* orthorhombic scandium nickel silicide ScNiSi2 in Cmcm, #63: DFT-r2SCAN volume 14 Å³/atom
* tetragonal Ni9SiTe2 in I4/mmm, #139: DFT-r2SCAN volume 12 Å³/atom
* monoclinic Co7Te3O20 in P2/m, #10: r²SCAN+U volume 10 Å³/atom
* trigonal Zr2N2Te in P-3m1, #164: DFT-r2SCAN volume 17 Å³/atom
* orthorhombic Ba-Au-Bi compound Ba2Au2Bi in Immm, #71: r²SCAN+rVV10 volume 31 Å³/atom
* tetragonal TlLaThTiO6 in P4/nmm, #129: DFT-r2SCAN volume 15 Å³/atom
* KCuHfTe3 in Cmcm: r²SCAN+rVV10 volume 29 Å³/atom
* hexagonal copper beryllium aluminum oxide CuBe4AlO6 in P6_3/mmc, #194: r²SCAN+U volume 8 Å³/atom